compound; space group; case; method; remark; result
Mg2AgInS4; Cm; -; LDA; doubtful: it includes the strain energy of another functional's geometry; formation energy from the elements -0.97 eV per atom
In4GaP2As3; R3m; -; GGA-PBEsol; -; V/N 26.0 A^3/atom
SrCuO6I; P312; -; r²SCAN; -; V/N 13.6 A^3/atom
GaAl2Sb3; I-4m2; -; r²SCAN; without LO-TO splitting; highest optical phonon frequency at Γ 340 cm-1
BaPtTeO6; P312; -; r²SCAN; -; "length of lattice vector a 5.256 angstrom; lattice parameter c 5.831 angstrom; calculated density 6.619 g/cm3; ⟨d_NN⟩ 2.038 angstrom"
Ga4Al2Sb3P3; P3m1; -; HISS; -; "calculated minimum direct energy gap 0.527 eV; hole effective mass (harmonic mean over directions) 0.228 m0"
Zr5ScC3; Cm; -; HSE06; -; V/N 17.2 A^3/atom
HfIr2Ga; I4/mmm; -; GGA-PBEsol; -; "ρ × λ (directional average) 14.43 10⁻¹⁶ Ω m²; ρλ figure of merit for basal-plane transport 60.86 10⁻¹⁶ Ω m²; product of resistivity and electron mean free path along the c direction 5.712 10⁻¹⁶ Ω m²; ν_VRH 0.326; v_L (polycrystal) 4.618 km s⁻¹; transverse elastic wave velocity in the polycrystal 2.347 km s⁻¹"
Cd3Pt4In; I4/mmm; -; GGA-PBEsol; without LO-TO splitting; highest optical phonon frequency at Γ 183 cm-1
HfSiO4; I41/amd; +3% biaxial strain in the (001) plane, other dimensions held; HSE06+BSE; -; "E_b^exc of the direct-exciton ground state 1.073 eV; photon energy of the first optically allowed exciton resonance 6.064 eV; n_BSE(589 nm) 2.023"
AgHg2GaSe3S; Cm; -; PET-OMat-S+D3(BJ) (machine-learned potential); -; lowest optical phonon frequency at Γ (imaginary shown as negative) 18.92 cm-1
PtNi2Al3; P4/mmm; -; GGA-PBEsol; -; "ρ_ph(300 K) in the ab plane 10.74 μΩ-cm; c-axis ρ_e-ph at room temperature 13.38 μΩ-cm; electron-phonon coupling parameter 0.560; electronic mean free path ℓ at room temperature 11.91 nm"